Computed values

La5Ag (#123), ε_biax = +2% in the (110) plane by PET-OMat-S (machine-learned potential) -> E_strained − E_unstrained 3.728 meV atom⁻¹, average in-plane normal stress (+ tensile, − compressive) 0.865 GPa
KNa2PO3S (#8), -1.5% (001) biaxial strain, out-of-plane dimension fixed by MACE-MPA-0 (machine-learned potential) -> E_strained − E_unstrained 1.841 meV atom⁻¹, average in-plane normal stress (+ tensile, − compressive) -1.184 GPa
GeSe (#166), strained +2.4% in shear between [1-100] and [11-20] by rVV10 -> E_strained − E_unstrained 1.522 meV atom⁻¹, tangential stress 0.796 GPa
Si4GeSn3 (Pmm2), +1.6% biaxial strain in the (010) plane, other dimensions held by MACE-MPA-0 (machine-learned potential) -> E_strained − E_unstrained 5.559 meV atom⁻¹, average in-plane normal stress (+ tensile, − compressive) 2.058 GPa